DFT results

Q: What does r2SCAN ΔSCF on r2SCAN+rVV10 geometries give for a surface Hf atom (bonded to 5 O, and to Cl of the adsorbate; 0.8 Å below the adsorbate-free surface's top heavy atom; Hf-O 1.98 to 2.53 Å, Hf-adsorbate Cl 2.57 Å) beside reacted BCl3 (split into BCl2 (on Hf and O) and Cl (on Hf)) on bare monoclinic HfO2(001) (coverage 0.95 per nm²) (remark: its lab check passed, but had no case like this; the surface is metastable, as it has a lower form; its calibration, in a metal, may not carry over; other products may be lower; less sure for a transition metal in a compound)?
A: The Hf 4f7/2 core-electron binding energy (CEBE) from the adsorbate-free substrate's vacuum level on a scale anchored to one measured line is 21.99 eV.